Relaxed structures from a DFT study of N on P's site at the In core of the 90° Shockley partial in InP (F-43m)

They can include metastable forms and reference structures, such as a clean host or a free molecule. Learned potentials proposed many of the starting structures, and made any amorphous part.

The defect in the dipole's cell (In288NP287), relaxed in r2SCAN:
576
Lattice="20.4103 -20.5032 0.021 22.9027 20.5032 -0.0398 0 0 16.707" pbc="T T T"
P 11.417 -10.664 0.022
P 21.138 -7.261 0.001
P 28.303 -7.268 0
In 8.951 -6.365 0.015
In 23.548 -6.399 -0.001
In 30.704 -6.442 0.023
P 30.783 -3.873 0.009
P 37.692 -3.931 -0.001
P 8.85 -3.811 0.014
P 23.697 -3.838 -0.006
In 3.961 -2.981 0.006
In 1.109 0.428 0.002
In 8.214 0.406 0.041
P 36.876 2.938 -0.007
P 22.045 2.985 -0.012
N 14.966 3.151 -0.003
In 17.047 3.797 0
In 24.464 3.863 -0.014
P 17.384 6.358 0.007
P 24.589 6.417 -0.006
P 31.88 6.362 0.039
In 19.779 7.228 -0.004
In 27.011 7.264 0
In 34.305 7.255 -0.006
P 12.649 9.791 -0.013
P 19.819 9.792 0.004
P 27.049 9.825 -0.006
In 15.042 10.625 0.031
In 22.215 10.671 -0.009
In 29.469 10.685 0.007
P 22.174 13.234 -0.015
P 29.439 13.248 -0.015
In 17.391 14.023 -0.004
In 24.579 14.097 -0.021
In 19.637 17.493 -0.032
P 3.534 -0.442 0.065
In 31.861 3.782 0.114
P 15.005 13.174 0.088
In 14.572 0.923 0.166
In 33.184 -3.091 0.289
P 33.932 -0.619 0.903
In 12.079 0.663 1.446
P 36.005 -0.631 1.743
In 13.912 3.871 1.819
P 12.759 -3.714 1.922
In 12.675 -6.291 2.028
In 15.273 -2.867 2.027
P 30.054 -0.503 2.008
P 15.877 -0.364 2.04
In 25.389 0.444 1.988
In 40.847 0.449 2.039
P 18.405 2.979 2.031
P 11.487 3.103 1.982
In 20.816 3.847 2.049
In 6.765 3.894 2.035
P 13.871 6.417 2.04
In 9.067 7.278 2.025
In 23.224 17.511 2.049
P 22.841 20.058 2.046
P 17.625 -17.505 2.09
In 20.038 -16.645 2.095
P 19.912 -14.09 2.093
P 27.084 -14.062 2.067
In 15.03 -13.261 2.098
In 22.321 -13.241 2.092
P 15.036 -10.681 2.093
P 22.286 -10.683 2.088
P 29.448 -10.682 2.077
In 31.861 -9.909 2.092
In 10.214 -9.758 2.115
In 17.463 -9.814 2.094
In 24.686 -9.823 2.089
P 31.846 -7.37 2.095
P 24.721 -7.267 2.086
P 10.233 -7.172 2.101
P 17.516 -7.245 2.095
In 19.946 -6.401 2.091
In 27.122 -6.425 2.086
P 27.228 -3.866 2.076
P 5.221 -3.816 2.106
P 20.101 -3.841 2.094
In 36.514 -3.144 2.103
In 22.526 -2.968 2.079
In 29.625 -3.045 2.095
In 7.645 -2.915 2.14
P 22.949 -0.428 2.055
In 4.787 0.43 2.129
In 18.27 0.42 2.106
P 4.399 2.977 2.072
P 25.694 2.992 2.059
In 35.543 3.723 2.081
In 28.151 3.824 2.073
P 35.507 6.321 2.069
P 20.984 6.4 2.083
P 28.237 6.391 2.081
In 30.672 7.241 2.132
In 16.248 7.27 2.084
In 23.386 7.272 2.08
P 16.246 9.81 2.114
P 23.427 9.832 2.081
P 30.704 9.823 2.096
In 18.636 10.657 2.091
In 25.839 10.694 2.08
P 18.585 13.21 2.093
P 25.808 13.257 2.071
In 20.97 14.083 2.075
In 28.225 14.127 2.076
P 20.836 16.64 2.057
In 34.225 -6.545 2.223
P 7.242 -0.376 2.25
P 33.031 2.885 2.252
P 34.166 -4.005 2.41
In 32.354 0.415 2.654
P 12.345 -0.403 3.821
In 28.832 0.425 4.039
In 37.084 0.428 3.994
P 14.915 2.986 4.04
P 13.862 -7.175 4.149
In 11.649 -2.866 4.073
P 26.447 -0.44 4.129
P 39.563 -0.437 4.057
P 22.038 2.995 4.136
P 7.912 3.106 4.132
In 39.29 3.842 4.132
In 24.467 3.855 4.141
In 10.307 3.952 4.093
P 10.263 6.488 4.117
In 12.677 7.236 4.137
P 24.437 16.649 4.142
In 19.637 17.525 4.133
P 21.231 -17.516 4.182
In 23.634 -16.66 4.185
P 16.276 -14.101 4.18
P 23.509 -14.106 4.18
In 25.906 -13.253 4.174
In 18.698 -13.241 4.18
P 11.42 -10.675 4.194
P 18.676 -10.68 4.177
P 25.855 -10.701 4.176
In 28.252 -9.877 4.171
In 13.834 -9.76 4.171
In 21.092 -9.829 4.177
P 21.14 -7.27 4.174
P 28.249 -7.334 4.176
In 30.663 -6.602 4.19
In 23.546 -6.404 4.172
In 16.306 -6.336 4.17
In 9.031 -6.231 4.192
P 30.643 -4.077 4.168
P 37.703 -3.908 4.204
P 16.419 -3.764 4.165
P 23.688 -3.847 4.167
P 9.07 -3.625 4.196
In 3.938 -2.989 4.185
In 18.897 -2.96 4.173
In 26.093 -2.988 4.162
P 3.54 -0.445 4.174
P 19.36 -0.431 4.229
In 1.136 0.435 4.151
In 14.742 0.419 4.169
In 21.787 0.441 4.169
P 29.349 2.946 4.183
P 36.848 2.972 4.151
In 17.302 3.823 4.159
P 17.404 6.386 4.175
P 24.603 6.417 4.16
P 31.876 6.353 4.243
In 19.795 7.247 4.174
In 34.307 7.241 4.164
In 27.025 7.279 4.164
P 12.653 9.787 4.162
P 19.826 9.804 4.177
P 27.075 9.849 4.163
In 15.049 10.606 4.211
In 22.22 10.676 4.171
In 29.498 10.734 4.174
P 22.174 13.234 4.163
P 29.509 13.316 4.158
In 17.393 14.038 4.188
In 24.575 14.094 4.157
In 31.844 3.774 4.334
P 15.026 13.147 4.264
In 8.367 0.582 4.378
In 32.927 -3.129 4.49
P 32.253 -0.639 5.13
In 10.861 0.586 5.629
P 30.175 -0.637 5.952
P 36.121 -0.503 6.138
In 40.82 0.434 6.148
P 17.523 -7.236 6.248
In 29.586 -3.134 6.243
In 25.356 0.462 6.243
P 11.441 3.034 6.168
P 25.667 3.008 6.243
In 20.879 3.841 6.245
In 6.781 3.882 6.249
In 13.828 3.852 6.183
In 28.112 3.855 6.241
P 13.842 6.406 6.233
In 9.075 7.272 6.223
P 25.803 13.244 6.243
In 20.972 14.094 6.248
In 28.217 14.108 6.24
P 20.833 16.654 6.226
In 23.222 17.524 6.228
P 22.851 20.075 6.195
P 17.604 -17.515 6.263
In 20.024 -16.657 6.27
P 19.903 -14.098 6.272
P 27.091 -14.071 6.273
In 22.315 -13.251 6.271
In 15.071 -13.217 6.269
P 22.278 -10.691 6.269
P 29.455 -10.685 6.261
P 15.052 -10.65 6.256
In 31.866 -9.906 6.279
In 10.215 -9.762 6.28
In 17.476 -9.799 6.26
In 24.679 -9.832 6.263
P 31.851 -7.36 6.296
P 24.707 -7.277 6.265
P 10.231 -7.175 6.277
In 27.111 -6.454 6.267
In 19.951 -6.399 6.259
In 12.67 -6.288 6.258
P 27.191 -3.899 6.263
P 5.204 -3.842 6.263
P 20.102 -3.844 6.251
P 12.741 -3.703 6.259
In 36.506 -3.052 6.276
In 22.526 -2.972 6.254
In 7.616 -2.918 6.262
In 15.247 -2.898 6.292
P 6.997 -0.43 6.314
P 22.95 -0.433 6.256
In 4.628 0.426 6.297
In 18.123 0.434 6.304
P 4.4 2.985 6.255
P 18.474 2.979 6.253
In 35.634 3.846 6.28
P 20.996 6.401 6.258
P 28.225 6.415 6.261
P 35.554 6.407 6.255
In 16.235 7.241 6.267
In 23.398 7.267 6.251
In 30.657 7.268 6.306
P 16.243 9.791 6.297
P 23.432 9.827 6.256
P 30.699 9.842 6.27
In 18.634 10.646 6.265
In 25.843 10.684 6.252
P 18.593 13.198 6.266
In 34.237 -6.537 6.368
P 15.661 -0.362 6.402
P 33.213 2.94 6.434
P 34.191 -3.992 6.486
In 33.841 0.463 6.825
P 10.586 -0.431 8.014
In 29.125 0.435 8.192
In 37.359 0.404 8.171
In 25.905 -13.209 8.348
P 13.892 -7.221 8.324
In 16.332 -6.383 8.348
P 16.479 -3.828 8.343
P 23.69 -3.833 8.348
In 18.927 -2.982 8.348
In 26.099 -2.959 8.342
In 11.272 -2.899 8.255
P 39.745 -0.453 8.281
P 19.366 -0.449 8.341
P 26.639 -0.429 8.259
In 21.767 0.444 8.327
P 36.876 2.937 8.347
P 7.947 2.98 8.325
P 22.061 2.993 8.342
P 29.375 2.978 8.312
P 14.989 3.117 8.335
In 10.31 3.886 8.278
In 17.366 3.9 8.347
In 24.477 3.866 8.34
In 39.292 3.856 8.325
P 10.262 6.432 8.303
P 24.595 6.421 8.347
In 12.664 7.232 8.327
In 19.831 7.282 8.349
In 34.302 7.255 8.347
P 12.654 9.775 8.34
P 27.052 9.828 8.348
In 22.236 10.694 8.344
P 22.183 13.252 8.339
P 29.441 13.25 8.338
In 17.391 14.022 8.35
In 24.588 14.107 8.332
P 24.456 16.664 8.315
In 19.638 17.493 8.322
P 21.232 -17.517 8.358
In 23.635 -16.659 8.364
P 16.279 -14.087 8.361
P 23.518 -14.099 8.358
In 18.699 -13.227 8.361
P 11.415 -10.664 8.375
P 18.67 -10.663 8.357
P 25.879 -10.658 8.35
In 13.84 -9.792 8.35
In 21.089 -9.819 8.356
In 28.285 -9.83 8.35
P 21.134 -7.258 8.355
P 28.306 -7.274 8.356
In 30.711 -6.455 8.377
In 8.952 -6.362 8.368
In 23.544 -6.396 8.353
P 30.785 -3.884 8.363
P 37.692 -3.932 8.353
P 8.854 -3.807 8.367
In 3.966 -2.975 8.36
P 3.539 -0.437 8.422
In 1.113 0.43 8.357
In 8.197 0.406 8.386
P 17.441 6.443 8.358
P 31.877 6.362 8.392
In 27.015 7.267 8.353
P 19.841 9.833 8.357
In 15.044 10.618 8.385
In 29.471 10.688 8.361
P 15.007 13.168 8.441
In 14.548 0.602 8.536
In 31.855 3.782 8.466
In 33.184 -3.095 8.642
P 33.931 -0.621 9.257
In 12.066 0.586 9.814
P 36.004 -0.633 10.097
P 12.753 -3.713 10.278
In 25.384 0.448 10.345
P 17.627 -17.504 10.442
In 20.04 -16.644 10.446
P 19.913 -14.089 10.444
P 27.093 -14.065 10.424
In 22.323 -13.241 10.443
P 15.034 -10.679 10.445
P 22.286 -10.683 10.439
P 29.456 -10.694 10.435
In 24.687 -9.823 10.439
P 24.721 -7.267 10.437
In 19.941 -6.398 10.446
In 27.121 -6.425 10.436
In 12.672 -6.291 10.381
P 27.227 -3.865 10.426
In 22.519 -2.963 10.434
In 29.625 -3.047 10.444
In 15.277 -2.913 10.413
P 30.051 -0.503 10.357
P 22.944 -0.422 10.413
In 40.849 0.449 10.394
P 4.415 2.98 10.43
P 11.437 3.028 10.374
P 18.496 2.984 10.436
P 25.686 2.996 10.425
In 35.54 3.723 10.433
In 28.145 3.825 10.431
In 6.786 3.892 10.4
In 13.796 3.933 10.444
In 20.887 3.855 10.439
P 35.505 6.321 10.422
P 21.001 6.412 10.44
P 28.236 6.392 10.437
P 13.848 6.465 10.442
In 9.08 7.265 10.392
In 23.4 7.281 10.439
P 23.435 9.84 10.436
In 18.635 10.66 10.447
In 25.845 10.7 10.435
P 18.585 13.213 10.448
P 25.812 13.261 10.425
In 20.971 14.086 10.43
In 28.229 14.13 10.43
P 20.837 16.642 10.412
In 23.225 17.513 10.403
P 22.843 20.06 10.401
In 15.029 -13.26 10.451
In 31.871 -9.931 10.455
In 10.213 -9.759 10.469
In 17.46 -9.808 10.45
P 31.85 -7.387 10.451
P 10.231 -7.173 10.455
P 17.509 -7.237 10.458
P 5.225 -3.812 10.459
P 20.094 -3.838 10.451
In 36.514 -3.147 10.457
In 7.65 -2.91 10.495
P 15.908 -0.427 10.461
In 4.796 0.432 10.488
In 18.282 0.428 10.458
In 30.67 7.241 10.486
In 16.25 7.259 10.451
P 16.246 9.804 10.47
P 30.703 9.823 10.45
In 34.226 -6.55 10.577
P 7.253 -0.371 10.611
P 33.027 2.885 10.603
P 34.166 -4.01 10.763
In 32.351 0.414 11.004
P 12.337 -0.419 12.208
In 37.083 0.427 12.346
In 11.647 -2.879 12.44
P 39.562 -0.438 12.41
In 28.832 0.425 12.39
P 21.233 -17.517 12.534
In 23.636 -16.661 12.536
P 16.275 -14.101 12.532
P 23.509 -14.107 12.532
In 25.905 -13.254 12.526
In 18.697 -13.241 12.531
P 11.42 -10.675 12.548
P 18.675 -10.68 12.529
P 25.854 -10.701 12.527
In 28.252 -9.877 12.52
In 13.834 -9.759 12.525
In 21.091 -9.829 12.528
P 21.14 -7.27 12.526
P 28.249 -7.334 12.525
P 13.861 -7.173 12.504
In 30.662 -6.602 12.538
In 23.545 -6.403 12.523
In 16.305 -6.333 12.545
In 9.03 -6.235 12.547
P 30.643 -4.077 12.517
P 23.688 -3.847 12.517
In 3.939 -2.988 12.537
In 18.894 -2.958 12.534
In 26.093 -2.987 12.513
P 3.547 -0.444 12.531
P 26.447 -0.44 12.481
In 1.14 0.435 12.506
In 14.733 0.419 12.543
In 21.79 0.441 12.533
P 29.349 2.947 12.537
P 22.037 2.996 12.547
P 36.848 2.972 12.502
P 7.924 3.111 12.512
In 17.297 3.822 12.515
In 39.289 3.842 12.483
In 10.334 3.921 12.503
In 24.467 3.855 12.52
P 17.402 6.385 12.54
P 24.603 6.417 12.522
P 10.27 6.464 12.487
In 19.792 7.247 12.526
In 34.307 7.241 12.517
In 27.024 7.279 12.522
P 12.652 9.781 12.544
P 19.826 9.803 12.531
P 27.075 9.848 12.52
In 22.219 10.675 12.524
In 29.498 10.734 12.529
P 22.174 13.234 12.518
P 29.508 13.315 12.513
In 17.392 14.037 12.543
In 24.575 14.094 12.511
P 24.438 16.65 12.495
In 19.636 17.524 12.488
P 37.702 -3.909 12.559
P 16.415 -3.761 12.565
P 9.068 -3.63 12.552
P 19.363 -0.429 12.587
P 14.906 2.988 12.568
P 31.876 6.353 12.597
In 12.678 7.229 12.558
In 15.049 10.603 12.567
P 15.025 13.144 12.62
In 8.382 0.589 12.744
In 31.843 3.773 12.686
In 32.927 -3.129 12.841
P 32.253 -0.638 13.482
In 10.871 0.588 14.017
P 30.174 -0.637 14.302
P 36.12 -0.502 14.491
In 40.819 0.434 14.5
P 22.849 20.073 14.546
P 17.601 -17.516 14.615
In 20.022 -16.658 14.62
P 19.901 -14.1 14.623
P 27.085 -14.068 14.629
In 22.313 -13.251 14.621
In 15.071 -13.218 14.621
P 15.052 -10.651 14.608
P 22.277 -10.692 14.62
P 29.45 -10.681 14.612
In 31.856 -9.888 14.639
In 10.216 -9.762 14.635
In 17.478 -9.804 14.616
In 24.677 -9.831 14.612
P 24.707 -7.277 14.615
P 10.233 -7.175 14.632
P 17.528 -7.243 14.609
In 27.11 -6.454 14.617
In 19.955 -6.4 14.614
In 12.674 -6.289 14.617
P 27.192 -3.899 14.613
P 5.201 -3.845 14.616
P 20.108 -3.846 14.605
P 12.741 -3.704 14.626
In 29.586 -3.133 14.592
In 36.504 -3.051 14.63
In 22.531 -2.976 14.608
In 7.615 -2.922 14.617
P 22.957 -0.439 14.614
In 25.361 0.459 14.599
P 4.39 2.981 14.611
P 11.517 3.019 14.579
P 25.675 3.004 14.609
In 20.806 3.836 14.636
In 35.635 3.846 14.633
In 6.765 3.885 14.61
In 28.117 3.854 14.599
P 13.859 6.341 14.641
P 20.978 6.393 14.615
P 28.227 6.414 14.617
P 35.555 6.407 14.608
In 16.226 7.242 14.637
In 9.068 7.276 14.576
In 23.384 7.26 14.609
P 23.425 9.82 14.61
P 30.7 9.842 14.624
In 18.632 10.64 14.622
In 25.837 10.679 14.607
P 18.592 13.192 14.621
P 25.799 13.24 14.597
In 20.97 14.09 14.603
In 28.215 14.105 14.594
P 20.832 16.651 14.58
In 23.221 17.522 14.581
P 31.846 -7.346 14.651
In 34.235 -6.534 14.721
In 15.233 -2.848 14.683
P 7.011 -0.431 14.677
In 4.638 0.423 14.655
In 18.118 0.436 14.654
P 18.378 2.986 14.661
In 30.659 7.268 14.661
P 16.24 9.789 14.653
P 34.189 -3.989 14.839
P 15.642 -0.29 14.802
P 33.214 2.941 14.786
In 13.952 3.767 14.832
In 33.841 0.465 15.178
P 10.614 -0.435 16.395
In 29.133 0.434 16.547
In 37.359 0.404 16.524
In 11.269 -2.908 16.619
P 39.745 -0.453 16.634
P 26.647 -0.434 16.613
In 10.291 3.898 16.618
P 21.222 -17.519 16.711
In 23.622 -16.658 16.715
P 16.279 -14.088 16.715
P 23.511 -14.099 16.71
In 18.701 -13.232 16.714
In 25.896 -13.204 16.7
P 18.673 -10.67 16.71
P 25.873 -10.654 16.703
In 13.843 -9.794 16.705
In 21.091 -9.822 16.709
In 28.278 -9.823 16.699
P 13.896 -7.224 16.679
In 16.332 -6.378 16.7
P 16.487 -3.822 16.695
In 18.936 -2.978 16.7
In 26.104 -2.962 16.695
P 19.364 -0.448 16.694
In 21.765 0.435 16.68
P 7.939 2.98 16.678
P 29.385 2.976 16.666
In 39.292 3.855 16.678
P 10.259 6.447 16.652
In 12.663 7.254 16.68
P 24.451 16.655 16.668
